According to DFT (r2SCAN), Nb2Cu4AlGa (space group No. 123) has a lattice constant a of 2.828 Å, a lattice constant c of 6.925 Å, a density of 8.045 g/cm³, a mean distance to the nearest neighbour of 2.589 Å, a mean distance from Al to its 12 nearest neighbours of 2.629 Å and a mean distance from Ga to its 12 nearest neighbours of 2.629 Å. According to PET-OMat-S+D3(BJ) (machine-learned potential), Na2ScSbSeS3 (space group No. 6) has a shear modulus (Hill average) of 32.10 GPa, a Young's modulus (Hill average) of 79.16 GPa, a highest zone-centre vibration of the computed cell of 294.2 cm⁻¹, an energy of mixing from Na2ScSbSe4 and Na2ScSbS4 in the P2/m structure of 6.104 meV/atom, a Poisson's ratio (Hill average) of 0.233 and a longitudinal speed of sound in a polycrystal of 4.958 km/s. According to r2SCAN+rVV10, Se-site Te in a sheet of Mg2SeI2 (substitution level 1/7) (remark: doubtful: it includes the strain energy of another functional's geometry) has a substitution energy of 1.0 eV. According to DFT (r2SCAN), a neutral vanadium vacancy defect in ZrTi2VN4 (space group No. 22) (32-atom host supercell) has a mean outward shift of the defect site's first shell of neighbours of 0.102 Å and a largest shift of a host atom of 0.119 Å. According to DFT (LDA), a neutral Ag self-interstitial in Mg2Au9Ag (space group No. 123) (48-atom supercell, referenced to the pure elements) (remark: doubtful: it includes the strain energy of another functional's geometry) has a formation energy of 2.6 eV. At the DFT-PBEsol level, MgAg2I4 (space group No. 121) shows a hole mass (harmonic mean over directions) of 0.578 m_e, a shear modulus (Hill average) of 5.78 GPa, a Young's modulus (Hill average) of 15.24 GPa, an elastic constant C11 of 18.89 GPa, an elastic constant C12 of 10.76 GPa and an elastic constant C13 of 12.28 GPa. According to rVV10, zirconium(III) iodide (space group No. 162) has a computed widest gap near the Fermi level of 0.295 eV and a computed gap between filled and empty levels of 0.000 eV. At the DFT-PBEsol level, the (11-20) face of NiAg2Cu4 (space group No. 160) (film 5.3 angstroms in thickness) shows a work function of 4.4 eV.